Computed values

With LDA, we obtain for hexagonal Mo2P3 (P-6m2) a DOS within ~0.4 eV of E_F of 0.218 states/eV per atom.
With TPSS, we obtain for a neutral Zr-on-Hf antisite in HfZr2S6 (P-3m1) (36-atom cell, from the pure elements) (remark: doubtful: it includes the strain energy of another functional's geometry) an E_form of -0.18 eV.
Calculations on monoclinic Ag5Pt7 (C2/m) with v2-sregTM yield a DOS within ~0.4 eV of E_F of 0.619 states/eV per atom.
With r²SCAN, we obtain for ScTiNi4AlGa (Imm2) a mean atomic volume of 13.7 Å3/atom.
With r²SCAN, we obtain for silver at the rhodium position in rhombohedral NiRh3La2 (R-3m) (substitution level 1/12) a DOS within ~0.4 eV of E_F of 0.613 states/eV per atom.
Calculations on monoclinic Al4Pt2Ir (C2/m) with HSEsol yield a DOS within ~0.4 eV of E_F of 0.110 states/eV per atom.
Calculations on a neutral Ba vacancy in Ba2MnReO6 (I4/mmm) (30-atom cell) with GGA-PBEsol yield a DOS within ~0.4 eV of E_F of 0.344 states/eV per atom, a spin polarization near the Fermi level of -10.92 %, a total magnetic moment per cell of 12.27 μ_B and a maximum local spin moment of 3.862 μ_B.
Calculations on hexagonal BiTiSe2 (P-6m2) with GGA-PBEsol yield a mean atomic volume of 23.5 Å3/atom.